Simulation summary

Formula, Space group, System, Functional, Remark, Result
AlCuNiZr, No. 216, -, mBEEF, -, atomic volume 14.3 A^3/atom
CdSnTe4Zn2, No. 12, -, PBEsol, -, minimum optical phonon frequency ω_min at the Γ point (imaginary modes negative) 47.27 cm^-1
CdI2-type S2Si, -, at a pressure of 4.5 GPa, LDA, -, calculated band-gap energy 0.76 eV
CdZr2, No. 194, -, r2SCAN, doubtful, minimum optical phonon frequency ω_min at the Γ point (imaginary modes negative) -85.06 cm^-1
C2SiTi, No. 160, -, r2SCAN, -, E_f -0.28 eV atom⁻¹
Pb4CdSTe4, R-3m, +1% uniaxial strain along [1-100], MACE-MPA-0 (machine-learned potential), -, atomic volume 32.4 A^3/atom
Al2Ga2In3P7, No. 119, -, r2SCAN, without LO-TO splitting, highest optical phonon frequency at Γ 451 cm^-1
AlVO4, F-43m, -, PBEsol, -, electron effective mass m* 3.26 m_e